When Co(HSeO3)2·2H2O (P21/c) is calculated with r²SCAN+U+rVV10, the √⟨u_a²⟩ of Se at 298 K is 0.104 Å, the rms displacement of Se along the b axis at 298 K is 0.120 Å, the root mean square atomic displacement (Se, ∥ c, 298 K) is 0.116 Å, the √⟨u_a²⟩ of O at 298 K is 0.122 Å, the rms displacement of O along the b axis at 298 K is 0.139 Å and the root mean square atomic displacement (O, ∥ c, 298 K) is 0.151 Å.
We ran r²SCAN+rVV10 on monoclinic CuTeSeCl (P21/c) and found that its high-frequency edge of the phonon DOS is 249 1/cm, its frequency of the uppermost LO branch as q → 0 is 247 1/cm, its DOS-weighted average phonon frequency ωav is 136 1/cm, its first-moment Debye temperature is 260 K, its largest gap in the vibrational density of states (VDOS) is 13 1/cm and its zero-point vibrational energy (ZPVE) is 25.2 meV per atom.